First-principles data

compound, space group, case, functional, 50% quantile of the κL-weighted phonon frequency distribution for a 100 nm grain size [cm-1], 90% quantile of the κL-weighted phonon frequency distribution for a 100 nm grain size [cm-1]
Cu2ZnSiTe2S2, Fmm2, at 300 K, DFT-r2SCAN, 45, 79
orthorhombic BaLu2Te4, Pnma, at 300 K, r2SCAN+rVV10, 40, 90
trigonal CaMg5Bi4, P-3m1, at 300 K, r2SCAN+rVV10, 44, 121
Mg14CoVO16, P4/mmm, at 600 K, r2SCAN+U, 161, 382
rhombohedral GaRhO3, R-3, at 300 K, DFT-r2SCAN, 112, 236
tetragonal Be2SeS, P-4m2, at 600 K, DFT-r2SCAN, 135, 244
BaCaGe, Pnma, at 300 K, DFT-r2SCAN, 38, 104
KCrSnS4, Pm, at 300 K, DFT-r2SCAN, 71, 203
rhombohedral LuBiO3, R3c, at 300 K, DFT-r2SCAN, 49, 162
rhombohedral BaTi4(PO4)6, R-3, at 600 K, DFT-r2SCAN, 123, 410
Ir3Si4, Pnma, at 600 K, DFT-r2SCAN, 74, 150
cubic Pr3Au3Bi4, I-43d, at 300 K, r2SCAN+rVV10, 30, 79